Calculated properties

Ge6Si (Cm), B substituting for Si (site 2 of 2), 1 in 6 | DFT-PBE (remark: doubtful) | energy of substitution 0.96 eV
cubic K₃CsBr₄ (Im3̄m) | DFT-PBE | orientationally averaged effective hole mass (harmonic average) 1.447 m_e | Voigt–Reuss–Hill shear modulus 7.18 GPa | isotropic Young's modulus in the Voigt–Reuss–Hill (VRH) scheme 18.51 GPa | highest Γ-point phonon frequency of the simulation cell 98.94 cm-1 | formation energy referenced to the Pm3̄m phases of KBr and CsBr 21.49 meV per atom | Hill-averaged Poisson ratio 0.289
orthorhombic GaIn₄P₂As₃ (Imm2) | PET-MAD-S 1.6 (machine-learned potential) | V/N 26.2 Å³ per atom
MoCr2Si6 (C222), neutral Cr vacancy, 36-atom cell, from the pure elements | DFT (LDA) (remark: doubtful: it includes the strain energy of another functional's geometry) | formation enthalpy 2.91 eV
tetragonal TiZr₂N₃ (I4/mmm), (001) surface plane, 13.5 Å film | DFT-PBEsol | electron work function 2.30 eV
Mg4ZnCdO6 (Cm) | LAK | CBM effective mass 0.34 m_e
hexagonal SnGe (P6₃mc), (101̄0) surface plane, 3.7 Å film, hydrogen-capped | DFT (r2SCAN) | E_vac − E_CBM 3.40 eV
monoclinic Ge₂SiN₄ (Pm), Al_Ge (site 3 of 4), 1 in 12 | SevenNet-0 (machine-learned potential) | energy of substitution -1.80 eV